formula & space group & case & method & result \\
\hline
monoclinic HfZrTi₂Si₄ & Pm, monoclinic & (001)-plane biaxial strain: +2.4% & PW91 & DOS within ~0.2 eV of E_F 0.293 states/eV per atom \\
orthorhombic InAl₂P₃ & Imm2, orthorhombic & - & PBE & computed minimum direct energy gap 1.698 eV \\
monoclinic Co₄VZrSi₄ & C2/m, monoclinic & - & PBE & DOS within ~0.2 eV of E_F 0.586 states/eV per atom; spin polarization near E_F 11.47 %; maximum local spin moment 0.983 μB \\
Co3NiSi4 & R3 & -1.2% uniaxial strain along [0001] & GFN1-xTB (tight binding) & strain energy E_s 0.736 meV/atom; applied uniaxial stress (σ > 0 for tension) -1.611 GPa \\
rhombohedral Ge₃Si & R3m, rhombohedral & (10-10)-plane biaxial strain: -1% & HSE06 & computed E_g 0.86 eV \\
orthorhombic InPtZn & Imma, orthorhombic & - & PBEsol & mean atomic volume 16.8 Å³ per atom \\
orthorhombic In₂Ga₃AlSb₆ & Pmm2, orthorhombic & (100)-plane biaxial strain: -2.4% & PBEsol & longest In–X distance (X = first-shell neighbor) 2.773 Å; strain along the (100) plane normal 1.985 % \\
rhombohedral ScInN₂ & R-3m, rhombohedral & (0001)-plane biaxial strain: +2% & PBE & strain energy E_s 12.19 meV/atom; ⟨σ_∥⟩ (tension positive) 7.651 GPa \\